{"formula": "rock-salt cesium chloride", "sg": "Fm3̄m, #225", "xc": "r2SCAN+rVV10", "mean on-site force constant Φii of Cs [N/m]": 29, "mean on-site force constant Φii of Cl [N/m]": 26}
{"formula": "ordered W₀.₂₅Mo₀.₇₅", "sg": "P2/m, #10", "xc": "r2SCAN meta-GGA", "mean on-site force constant Φii of W [N/m]": 261, "mean on-site force constant Φii of Mo [N/m]": 239}
{"formula": "rubidium manganese chloride Rb₂MnCl₆", "sg": "Fm3̄m, #225", "xc": "r2SCAN+U+rVV10", "mean on-site force constant Φii of Rb [N/m]": 28, "mean on-site force constant Φii of Mn [N/m]": 258, "mean on-site force constant Φii of Cl [N/m]": 74}
{"formula": "In₃PS₃", "sg": "Pmn2₁, #31", "xc": "r2SCAN+rVV10", "mean on-site force constant Φii of In [N/m]": 158, "mean on-site force constant Φii of P [N/m]": 183, "mean on-site force constant Φii of S [N/m]": 124}
{"formula": "TlBF₄ (thallium tetrafluoroborate)", "sg": "Pnma, #62", "xc": "r2SCAN meta-GGA", "mean on-site force constant Φii of Tl [N/m]": 30, "mean on-site force constant Φii of B [N/m]": 581, "mean on-site force constant Φii of F [N/m]": 210}
{"formula": "Al₂MgTe₃Se", "sg": "P1, #1", "xc": "r2SCAN+rVV10", "mean on-site force constant Φii of Mg [N/m]": 82, "mean on-site force constant Φii of Al [N/m]": 145, "mean on-site force constant Φii of Te [N/m]": 111, "mean on-site force constant Φii of Se [N/m]": 119}
{"formula": "zinc chromium vanadium oxide Zn₂CrV₃O₈", "sg": "R3̄, #148", "xc": "r2SCAN+U", "mean on-site force constant Φii of Zn [N/m]": 167, "mean on-site force constant Φii of Cr [N/m]": 353, "mean on-site force constant Φii of V [N/m]": 312, "mean on-site force constant Φii of O [N/m]": 227}
{"formula": "delafossite copper aluminum oxide", "sg": "R3̄m, #166", "xc": "r2SCAN meta-GGA", "mean on-site force constant Φii of Cu [N/m]": 173, "mean on-site force constant Φii of Al [N/m]": 333, "mean on-site force constant Φii of O [N/m]": 294}
{"formula": "14H-silicon carbide", "xc": "r2SCAN meta-GGA", "mean on-site force constant Φii of Si [N/m]": 421, "mean on-site force constant Φii of C [N/m]": 406}
{"formula": "calcium silver rhodium oxide Ca₂AgRh₃O₈", "sg": "R3m, #160", "xc": "r2SCAN meta-GGA", "mean on-site force constant Φii of Ag [N/m]": 61, "mean on-site force constant Φii of Ca [N/m]": 149, "mean on-site force constant Φii of Rh [N/m]": 490, "mean on-site force constant Φii of O [N/m]": 204}
{"formula": "chalcopyrite-type zinc tin phosphide", "xc": "r2SCAN meta-GGA", "mean on-site force constant Φii of Zn [N/m]": 108, "mean on-site force constant Φii of Sn [N/m]": 190, "mean on-site force constant Φii of P [N/m]": 173}
{"formula": "Zr₂La₂O₅S₂", "sg": "I4/mmm, #139", "xc": "r2SCAN meta-GGA", "mean on-site force constant Φii of La [N/m]": 164, "mean on-site force constant Φii of Zr [N/m]": 367, "mean on-site force constant Φii of O [N/m]": 175, "mean on-site force constant Φii of S [N/m]": 108}
{"formula": "NaC₂O₂", "sg": "P2₁/c, #14", "xc": "r2SCAN meta-GGA", "mean on-site force constant Φii of Na [N/m]": 48, "mean on-site force constant Φii of C [N/m]": 784, "mean on-site force constant Φii of O [N/m]": 394}
{"formula": "quadruple perovskite Fe₄Cu₃TmO₁₂", "sg": "Im3̄, #204", "xc": "r2SCAN+U", "mean on-site force constant Φii of Tm [N/m]": 83, "mean on-site force constant Φii of Cu [N/m]": 361, "mean on-site force constant Φii of Fe [N/m]": 249, "mean on-site force constant Φii of O [N/m]": 208}
{"formula": "Sr4BiSbO", "sg": "I4mm", "xc": "r2SCAN+rVV10", "mean on-site force constant Φii of Sr [N/m]": 73, "mean on-site force constant Φii of Bi [N/m]": 64, "mean on-site force constant Φii of Sb [N/m]": 73, "mean on-site force constant Φii of O [N/m]": 86}
{"formula": "gold iridium sulfide AuIr₅S₈", "sg": "F4̄3m, #216", "xc": "r2SCAN meta-GGA", "mean on-site force constant Φii of Au [N/m]": 71, "mean on-site force constant Φii of Ir [N/m]": 239, "mean on-site force constant Φii of S [N/m]": 193}